Simulation summary

low-density a-InGaZnO4 (ρ = 5.24 g/cm³), Ga atom (bonded to 4 O; 3.99 Å from the defect) at an O vacancy (charge 0; the missing O was bonded to 2 Ga and 1 Zn; nearest metals Zn at 1.4 Å, Ga at 1.7 Å, Ga at 2.8 Å, Ga at 3.6 Å and In at 3.7 Å) by r2SCAN (remark: not checked against measurements; a learned potential made the glass; with the core hole its sign may differ) => initial-state gallium 1s core-electron binding energy minus its mean value in the film without defects 0.03 eV, initial-state ΔBE(Ga 1s) vs. the same atom without the defect 0.02 eV
Ga2O3 (amorphous), Ga atom (with a share of the trapped electrons; neighbours O at 1.86, 1.90 and 1.98 Å; nearest metal Ga at 2.36 Å; 3.91 Å from the defect) at an O vacancy holding one H (charge -1; as H on metal; the missing O was bonded to 3 Ga; nearest metals Ga at 1.6 Å, Ga at 1.9 Å, Ga at 2.4 Å, Ga at 3.2 Å and Ga at 3.5 Å) by r2SCAN (remark: not checked against measurements; a learned potential made the glass; metals trap two of the electrons, and in HSE06 such forms are almost never as stable as charge +1; without the cell's charged background, about 0.2 eV higher per unit of positive charge; with the core hole its sign may differ) => initial-state gallium 1s core-electron binding energy minus its mean value in the film without defects 0.06 eV, initial-state ΔBE(Ga 1s) vs. the same atom without the defect -0.04 eV
amorphous Ga-Zn oxide (Ga:Zn = 2:1), Ga atom (neighbours O at 1.81, 1.84, 1.86 and 1.90 Å; nearest metal Zn at 2.83 Å), defect-free, quenched sample 1 by r2SCAN (remark: not checked against measurements; a learned potential made the glass) => initial-state gallium 1s core-electron binding energy minus its mean value in the film without defects -0.21 eV